At the B2GP-PLYP-D3(BJ)//ωB97X-D3(BJ) level, the gas-phase dissociative electron attachment e⁻ + Si(tBu)Cl3 → SiCl3 + tBu⁻ (remark: not checked against measurements) shows a thermochemical threshold energy at 0 K of 3.78 eV.
At the r2SCAN with a full core hole level, an O atom (neighbours Ga at 1.86 Å (which has 4 O), Ga at 1.90 Å (4 O), Ga at 2.00 Å (5 O)) in InGaZnO<sub>4</sub> in the amorphous state (quenched, defect-free, sample ID 4, 1 eV broadening applied, energy calibrant: measured ZnO peak) (remark: not checked against measurements; a learned potential made the glass) shows a peak cross-section of the O K-edge absorption (1st of 2 peaks) of 1.19 Mb and a peak cross-section of the O K-edge absorption (2nd of 2 peaks) of 0.88 Mb.
According to r2SCAN ΔSCF on r2SCAN+rVV10 geometries, an O atom (in C3H7O; bonded to C, and to Si of the surface; accepting an H bond from O) of reacted iPrOH (split into C3H7O (on Si) and H (on O)) on dried amorphous SiO2, with strained, exposed Si and 1.4 free OH per nm² (coverage 0.69 per nm²) (remark: its lab check passed, but had no case like this; one small patch, and a learned potential made the glass; the surface is metastable, as it has a lower form; other products may be lower) has a core-level O 1s binding energy (from the vacuum level of the adsorbate-free surface, calibrated to one measured line) of 538.21 eV, a core-level O 1s binding-energy shift (relative to the substrate's own line) of 0.04 eV, an initial-state part of the O 1s shift (relative to the substrate's own line) of 0.21 eV and a final-state (screening) part of the O 1s shift (relative to the substrate's own line) of -0.17 eV.
According to LAK on r2SCAN geometries, an O atom (bonded to 1 Ga and 2 Zn; to 1 Ga and 3 Zn without the defect; 3.10 Å from the defect) at an O vacancy holding one H (charge +1; as H on metal; the missing O was bonded to 1 In, 1 Ga and 1 Zn; nearest metals Ga at 2.0 Å, Zn at 2.0 Å, In at 2.2 Å, In at 3.2 Å and In at 3.3 Å) in amorphous indium gallium zinc oxide with an atomic ratio of In:Ga:Zn = 4:2:3 (remark: such values missed their lab check; a learned potential made the glass; includes a lasting rearrangement of the glass) has a quadrupole coupling C_Q of ¹⁷O of 4.28 MHz.
At the PBEsol level, randomly distributed substitutional Si on Ti sites in orthorhombic TiSi<sub>2</sub> [Cmcm] (defect-to-lattice-site ratio 6.1:100, corresponding to 18% of the titanium positions) (remark: many defects may have changed form on relaxing) shows a typical distance from Ti to the nearest Ti of 3.29 Å, a typical distance from Ti to the nearest Si of 2.56 Å and a typical distance from Si to the nearest Si of 2.42 Å.
At the r2SCAN level, Si (Fd-3m) with Te on 0.463% of the Si sites (2.3×10²⁰ cm⁻³) (periodic array of neutral dopants, at the undoped r2SCAN lattice, site symmetry -43m) (remark: not checked against measurements; the moment in the relaxation may come from a coarse k-mesh) shows a magnetic moment per dopant of 0.10 μB.
At the r2SCAN+rVV10 level, the reaction Ru(tmm)(CO)3 → C7H5O3Ru* + H* (by C-H scission; Ru(tmm)(CO)3 = tricarbonyl(trimethylenemethane)ruthenium) at a full inhibitor layer of acetylacetone (enol) (bound by Hacac → C5H7O2* + ½ H2; 2.4 per nm²) on bare Pt(111) surface (1.67 nm² supercell) shows a Bader charge of the reacting Pt atom at the transition state of 0.08 e, a Bader charge of the reacting C atom at the transition state of -0.21 e and a Bader charge of the reacting H atom at the transition state of 0.09 e.
At the r2SCAN level, the intrinsic stacking fault (ISF) on (111) in cubic Pd [Fm-3m] (ε<sub>∥</sub> = +2% (biaxial, in-plane, tension positive)) (remark: rough) shows an expansion normal to the fault of 0.04 Å.
According to scalar-relativistic CCSD(T), an isolated neutral Sr–Ta atom pair (pair energy minus the sum of the isolated-atom energies, lowest state found) (remark: not checked against measurements; lacks spin-orbit coupling, which matters here) has an interaction energy (1.8 Å apart) of 8.344 eV, an interaction energy (2 Å apart) of 3.760 eV and an interaction energy (2.6 Å apart) of 0.114 eV.
According to ωB97M-V//ωB97X-D3(BJ), H loss from ZrHF<sub>3</sub>⁺ to give ZrF<sub>3</sub>⁺ in the gas phase (remark: not checked against measurements) has a dissociation energy at 0 K of 0.24 eV.
According to HSE06, Fe on Ga's site near the interface of amorphous Al2O3 on amorphous InGaZnO4 (2.3 Å into the amorphous InGaZnO4 from interface 1) (remark: one site in one model; the glass itself may hold the carrier; this method missed its lab check) has a transition level above valence band of amorphous InGaZnO4 (+2/+1) of 0.30 eV.
At the scalar-relativistic CCSD(T) level, an isolated pair of neutral H and As atoms (lowest electronic state found, relative to the separate atoms) (remark: not checked against measurements) shows an interaction energy (0.05 Å apart) of 6442.9 eV, an interaction energy (0.07 Å apart) of 4042.9 eV, an interaction energy (0.1 Å apart) of 2376.0 eV, an interaction energy (0.125 Å apart) of 1662.4 eV, an interaction energy (0.15 Å apart) of 1215.1 eV and an interaction energy (0.2 Å apart) of 699.2 eV.